With PBEsol, we obtain for the (100) surface of orthorhombic Pt$_{3}$Si (5.5 Å film) a density of states within about 0.2 eV of the Fermi level of 0.672 states/eV per atom.
With HSE06, we obtain for the (110) surface of Ca3AgIn2 (space group P4/mmm) (13.1 Å film) (remark: doubtful) a density of states within about 0.2 eV of the Fermi level of 0.422 states/eV per atom.
With HSE06, we obtain for the (10-10) surface of Sc2RhGa3 (space group P63/mmc) (13.6 Å film) a density of states within about 0.2 eV of the Fermi level of 0.403 states/eV per atom.
Calculations on a (11-20) film of SrCu (about 8 Å thick) with optB88-vdW yield a density of states within about 0.2 eV of the Fermi level of 0.497 states/eV per atom.
Calculations on the (100) surface of PtSnTe (space group Pca2$_{1}$, orthorhombic) (6.5 Å film) with BEEF-vdW yield a density of states within about 0.2 eV of the Fermi level of 0.266 states/eV per atom.
With PBEsol, we obtain for the (010) surface of TiNiCu2 (space group P21/m) (7.5 Å film) a density of states within about 0.2 eV of the Fermi level of 0.768 states/eV per atom.
Calculations on Ca$_{6}$NiSb$_{2}$ (space group P$\bar{6}$2m, hexagonal) with MS-PBEl yield a density of states within about 0.2 eV of the Fermi level of 0.663 states/eV per atom.
Calculations on the (11-20) surface of Hf4GaSnN2 (space group P-6m2) (6.4 Å film) with PBEsol yield a density of states within about 0.2 eV of the Fermi level of 0.568 states/eV per atom.
With MS-PBEl, we obtain for Sc2C (space group P-3m1) a density of states within about 0.2 eV of the Fermi level of 0.781 states/eV per atom and a mean Fermi velocity of 2.197 10⁵ m/s.
With HSE12s, we obtain for the (010) surface of N$_{2}$OZr$_{8}$ (space group C2/m, monoclinic) (11.5 Å film) a density of states within about 0.2 eV of the Fermi level of 0.562 states/eV per atom.
Calculations on the (001) surface of SiTaZr (space group I4/mmm, tetragonal) (7.3 Å film) with LDA (remark: doubtful) yield a density of states within about 0.2 eV of the Fermi level of 0.616 states/eV per atom.
With LDA, we obtain for AuCu3-type Sn$_{3}$Y (space group Pm$\bar{3}$m, cubic) a density of states within about 0.2 eV of the Fermi level of 0.549 states/eV per atom and a mean Fermi velocity of 7.514 10⁵ m/s.
With mTASK, we obtain for the (10$\bar{1}$0) surface of Mg$_{5}$Y (space group R32, rhombohedral) (9.6 Å film) a density of states within about 0.2 eV of the Fermi level of 0.604 states/eV per atom.
With MS-PBEl, we obtain for the (001) surface of Ag$_{2}$AuSn$_{4}$ (space group C2/m, monoclinic) (16.6 Å film) a density of states within about 0.2 eV of the Fermi level of 0.402 states/eV per atom.
With LDA, we obtain for the (10$\bar{1}$0) surface of CaScSe$_{2}$ (space group R$\bar{3}$m, rhombohedral) (5.7 Å film) a density of states within about 0.2 eV of the Fermi level of 0.876 states/eV per atom.
With r²SCAN, we obtain for Mo$_{2}$Ru$_{5}$ (space group R$\bar{3}$m, rhombohedral) a density of states within about 0.2 eV of the Fermi level of 1.120 states/eV per atom.